DFT results

Me2O adsorbed on α-cristobalite SiO2(101) with 4.9 single silanols per nm², coverage 0.61 per nm², intact by r2SCAN+rVV10 -> slab deformation energy 0.17 eV, energy cost of distorting the adsorbate from its free geometry to its adsorbed geometry 0.02 eV, interaction energy of adsorbate and substrate frozen in their adsorbed geometries -0.87 eV, ΔEc,nl on adsorption (nonlocal dispersion term) -0.18 eV